Simulation summary

* α-cristobalite SiO2(101) with 4.9 single Si-OH groups per nm², reaction O-Sb(OEt)2* + H2O + H2O → O-Sb(OH)(OEt)* + EtOH + H2O (co-reactant's ligand exchange; following O-H* + Sb(OEt)3 → O-Sb(OEt)2* + EtOH; the grafted Sb is bonded to one O of the surface), slab model with a 1.63 nm² lateral cell: transition-state theory on ωB97M-V//r²SCAN+rVV10 (remark: r2SCAN+rVV10 missed its lab check on barriers; the products lie above the transition state) log₁₀ of the first-order rate constant for reaction from the adsorbed state, in s⁻¹, at 100 °C 0.9, log₁₀ of the first-order rate constant for reaction from the adsorbed state, in s⁻¹, at 200 °C 3.2, log₁₀ of the first-order rate constant for reaction from the adsorbed state, in s⁻¹, at 300 °C 4.7, log₁₀ of the first-order rate constant for reaction from the adsorbed state, in s⁻¹, at 400 °C 5.7